## YAu3Si2 (001) in C2/m, Au-terminated, with Au and Si beneath
r²SCAN results
outward displacement of the outermost Au atoms relative to the slab centre: -0.06 Å

## monoclinic Ga2S3 (010) in Cc, Ga-terminated, with GaS3 beneath
r²SCAN results
outward displacement of the outermost Ga atoms relative to the slab centre: -0.25 Å

## Sc4PdAgZn2 (11-20) in R-3m, Sc4PdAgZn2-terminated, with Sc4PdAgZn2 beneath
r²SCAN results
outward displacement of the outermost Sc atoms relative to the slab centre: 0.03 Å
outward displacement of the outermost Zn atoms relative to the slab centre: -0.03 Å
outward displacement of the outermost Ag atoms relative to the slab centre: -0.14 Å
outward displacement of the outermost Pd atoms relative to the slab centre: -0.38 Å

## IrSbSe4 (100) in C2/m, Se-terminated, with Se and IrSb beneath
r²SCAN+rVV10 results
outward displacement of the outermost Se atoms relative to the slab centre: 0.00 Å

## Y2CS (01-12) in R-3m, Y-terminated, with CS beneath
r²SCAN results
remark: The ionisation energy lies outside the usual range, so it may be wrong
outward displacement of the outermost Y atoms relative to the slab centre: -0.31 Å

## PtZn2Ga in P63/mmc, (10-10) surface, ending in half a plane of Ga over PtZn2
r²SCAN results
outward displacement of the outermost Ga atoms relative to the slab centre: 0.07 Å

## Cu2ZnGeTe4 in I-42m, (001) surface, ending in half a plane of Cu over 2 Te
r²SCAN+rVV10 results
outward displacement of the outermost Cu atoms relative to the slab centre: -1.19 Å

## Co7Al12 (100) in P-1, Co-terminated, with 2 Al beneath
r²SCAN results
outward displacement of the outermost Co atoms relative to the slab centre: -0.08 Å

## γ-LiIO3 (110), LiO-terminated, with Li beneath
r²SCAN results
outward displacement of the outermost Li atoms relative to the slab centre: -0.41 Å
outward displacement of the outermost O atoms relative to the slab centre: 0.17 Å

## In2Te (021) in Cmcm, In-terminated, with In and Te beneath
r²SCAN+rVV10 results
outward displacement of the outermost In atoms relative to the slab centre: 0.04 Å

## BaSm2PtO5 (101) in P4/mbm, Sm-terminated, with 2 O beneath
r²SCAN results
outward displacement of the outermost Sm atoms relative to the slab centre: -0.27 Å

## AgTaO(SeO3)2 in Cmcm, (110) surface, ending in O over half a plane of Ag, Se and 3 O
r²SCAN+rVV10 results
outward displacement of the outermost O atoms relative to the slab centre: 0.33 Å

## CaZn2As2 (10-12) in P-3m1, As-terminated, with Zn beneath
r²SCAN results
outward displacement of the outermost As atoms relative to the slab centre: 0.07 Å

## SrNi2(PO4)2·2H2O (001) in C2/m, terminated by half a plane of Ni, with OH beneath
r²SCAN+U results
outward displacement of the outermost Ni atoms relative to the slab centre: -1.51 Å

## inverse perovskite Ca3SnO (100), terminated by half a plane of Ca2O, with CaSn beneath
r²SCAN results
remark: The ionisation energy lies outside the usual range, so it may be wrong
outward displacement of the outermost Ca atoms relative to the slab centre: -0.21 Å
outward displacement of the outermost O atoms relative to the slab centre: -0.16 Å

## AgZn2InS4 (101) in I-42m, terminated by half a plane of Ag, with S beneath
r²SCAN results
outward displacement of the outermost Ag atoms relative to the slab centre: -0.79 Å

## HfSn (110) in P213, Sn-terminated, with HfSn beneath
r²SCAN results
outward displacement of the outermost Sn atoms relative to the slab centre: 0.02 Å

## Rb2SnAs2 (130) in Ibam, Rb-terminated, with half a plane of As and As beneath
r²SCAN+rVV10 results
outward displacement of the outermost Rb atoms relative to the slab centre: -0.04 Å

## Zn2SnO4 in Cmmm, (110) surface, ending in Zn over O
r²SCAN results
outward displacement of the outermost Zn atoms relative to the slab centre: -0.37 Å

## Ag2MnCr2Se6 in C2/m, (010) surface, ending in CrSe2 over Ag
r²SCAN results
outward displacement of the outermost Cr atoms relative to the slab centre: -0.26 Å
outward displacement of the outermost Se atoms relative to the slab centre: 0.10 Å

## Mn3Sb4(N2H4)2(OH)2S8 (010) in P-1, Mn-terminated, with HS beneath
r²SCAN+rVV10 results
outward displacement of the outermost Mn atoms relative to the slab centre: -2.06 Å

## La5V3O7Se6 (001) in Pmmn, Se-terminated, with 2 La beneath
r²SCAN results
outward displacement of the outermost Se atoms relative to the slab centre: 0.17 Å

## AgFeV2O7 in P-1, (001) surface, ending in O over Ag
r²SCAN+U results
outward displacement of the outermost O atoms relative to the slab centre: -0.15 Å

## SnO(SO4) in C2/c, (110) surface, O-terminated, with OS beneath
r²SCAN results
outward displacement of the outermost O atoms relative to the slab centre: -0.01 Å

## Pt8In2As (101) in P4/mmm, terminated by half a plane of Pt, with Pt and Pt beneath
r²SCAN results
outward displacement of the outermost Pt atoms relative to the slab centre: -0.29 Å

## LaCuNb2O7Br (001) in P4/mmm, terminated by half a plane of CuBr, with O beneath
r²SCAN results
outward displacement of the outermost Cu atoms relative to the slab centre: -0.66 Å
outward displacement of the outermost Br atoms relative to the slab centre: 0.73 Å

## TiGeSi (010) in Fdd2, TiGeSi-terminated, with TiGeSi beneath
r²SCAN results
outward displacement of the outermost Ti atoms relative to the slab centre: -0.05 Å
outward displacement of the outermost Ge atoms relative to the slab centre: 0.10 Å
outward displacement of the outermost Si atoms relative to the slab centre: -0.03 Å

## BaBi2S4 (100) in Cmcm, BaBi2S4-terminated, with BaBi2S4 beneath
r²SCAN+rVV10 results
outward displacement of the outermost Ba atoms relative to the slab centre: 0.24 Å
outward displacement of the outermost Bi atoms relative to the slab centre: -0.19 Å

## SnB2S4 (110) in P21/c, SnB-terminated, with SnS beneath
r²SCAN results
outward displacement of the outermost B atoms relative to the slab centre: -0.58 Å
outward displacement of the outermost Sn atoms relative to the slab centre: 0.07 Å

## vacancy-ordered double perovskite Cs2TeBr6 (110) in Fm-3m, terminated by half a plane of Br, with Cs2TeBr2 beneath
r²SCAN+rVV10 results
outward displacement of the outermost Br atoms relative to the slab centre: -0.03 Å

## Fe8Al (101) in I4/mmm, terminated by 3 Fe, with Fe2Al beneath
r²SCAN results
outward displacement of the outermost Fe atoms relative to the slab centre: -0.14 Å

## Sm3Ru (001) in Pnma, Ru-terminated, with Sm beneath
r²SCAN results
outward displacement of the outermost Ru atoms relative to the slab centre: -0.59 Å